Relaxed structures from a DFT study of the reaction Ru(Me-amd)2(CO)2* → Ru(Me-amd)2(CO)* + CO* on Ru(10-15) precovered with 5.9 CH3 per nm²

They can include metastable forms and reference structures, such as a clean host or a free molecule. Learned potentials proposed many of the starting structures, and made any amorphous part.

A slab (C10H30Ru100), relaxed in rev-vdW-DF2 with the first 50 atoms held:
140
Lattice="14.2115 0 0 -6.4626 11.9131 0 0 0 25" pbc="T T F"
Ru 7.378 0.919 6
Ru 6.086 3.301 6
Ru 4.793 5.684 6
Ru 3.501 8.067 6
Ru 2.208 10.449 6
Ru 0.273 0.148 6.134
Ru -1.02 2.53 6.134
Ru -2.312 4.913 6.134
Ru -3.605 7.296 6.134
Ru -4.897 9.678 6.134
Ru 4.793 1.058 6.803
Ru 3.501 3.441 6.803
Ru 2.208 5.824 6.803
Ru 0.916 8.206 6.803
Ru -0.377 10.589 6.803
Ru 11.899 0.287 6.937
Ru 10.607 2.67 6.937
Ru 9.314 5.053 6.937
Ru 8.022 7.435 6.937
Ru 6.729 9.818 6.937
Ru 2.208 1.198 7.607
Ru 0.916 3.581 7.607
Ru -0.377 5.963 7.607
Ru -1.669 8.346 7.607
Ru -2.962 10.729 7.607
Ru 9.314 0.427 7.741
Ru 8.022 2.81 7.741
Ru 6.729 5.192 7.741
Ru 5.437 7.575 7.741
Ru 4.144 9.957 7.741
Ru -0.377 1.338 8.411
Ru -1.669 3.72 8.411
Ru -2.962 6.103 8.411
Ru -4.254 8.485 8.411
Ru -5.547 10.868 8.411
Ru 6.729 0.567 8.544
Ru 5.437 2.949 8.544
Ru 4.144 5.332 8.544
Ru 2.852 7.714 8.544
Ru 1.559 10.097 8.544
Ru 11.25 1.477 9.214
Ru 9.957 3.86 9.214
Ru 8.665 6.242 9.214
Ru 7.372 8.625 9.214
Ru 6.08 11.008 9.214
Ru 4.144 0.706 9.348
Ru 2.852 3.089 9.348
Ru 1.559 5.471 9.348
Ru 0.267 7.854 9.348
Ru -1.026 10.237 9.348
Ru 8.66 1.62 10.008
Ru 7.391 4.021 10.037
Ru 6.102 6.381 10.035
Ru 4.778 8.762 10.004
Ru 3.503 11.151 10.01
Ru 1.583 0.845 10.121
Ru 0.276 3.232 10.106
Ru -1.034 5.613 10.113
Ru -2.308 7.997 10.121
Ru -3.609 10.384 10.114
Ru 6.089 1.749 10.788
Ru 4.778 4.146 10.805
Ru 3.465 6.526 10.798
Ru 2.188 8.897 10.777
Ru 0.904 11.303 10.788
Ru 13.192 0.966 10.937
Ru 11.887 3.358 10.933
Ru 10.587 5.75 10.916
Ru 9.295 8.128 10.939
Ru 8.005 10.506 10.917
Ru 2.172 4.285 11.6
Ru 0.878 6.63 11.596
Ru -0.404 9.02 11.646
Ru -1.701 11.415 11.643
Ru 10.58 1.12 11.705
Ru 3.46 1.902 11.65
Ru 9.337 3.499 11.704
Ru 6.712 8.3 11.693
Ru 5.414 10.642 11.711
Ru 7.977 5.868 11.874
Ru 0.895 2.013 12.337
Ru -0.444 4.39 12.348
Ru -1.732 6.773 12.337
Ru -2.991 9.18 12.335
Ru -4.312 11.53 12.346
Ru 8.022 1.262 12.5
Ru 6.659 3.604 12.47
Ru 5.332 6.062 12.496
Ru 4.13 8.345 12.497
Ru 2.807 10.745 12.471
Ru 12.603 2.155 13.096
Ru 11.308 4.607 13.146
Ru 10.019 7.009 13.086
Ru 8.734 9.377 13.088
Ru 7.4 11.741 13.12
Ru 5.408 1.402 13.228
Ru 0.268 10.92 13.231
Ru 4.208 3.789 13.28
Ru 1.575 8.61 13.255
Ru 2.744 6.119 13.371
C 8.238 5.995 14.069
C 0.034 3.123 14.276
H 0.193 4.238 14.344
C 5.129 7.851 14.341
H 1.055 2.67 14.403
C 8.766 1.663 14.483
H 6.918 3.575 14.543
H 8.465 5.021 14.52
H 7.295 6.382 14.473
H 5.457 6.789 14.535
H 6.011 8.491 14.508
H 3 10.927 14.51
H 9.735 1.172 14.648
H 8.918 2.742 14.635
C 5.854 3.204 14.635
H 8.951 6.742 14.626
C 2.068 10.278 14.613
C 12.712 0.297 14.834
H 0.665 7.898 14.813
H 12.004 1.176 14.899
C 1.439 7.044 14.886
H 5.988 2.125 15.007
H 3.262 3.596 14.991
C 3.002 4.713 15.025
H 0.742 6.205 15.027
H 1.28 11.002 15.014
H 5.604 11.333 15.003
H 4.372 8.032 15.123
H 8.043 1.294 15.227
H -0.533 2.863 15.187
C 11.209 4.478 15.234
H 1.979 4.64 15.415
H 5.469 3.737 15.52
H 2.307 9.626 15.471
H 11.007 3.442 15.555
H -2.029 4.803 15.64
H 10.428 5.138 15.642
H 13.439 0.421 15.656
H 3.65 5.161 15.796
H 2.003 7.226 15.816
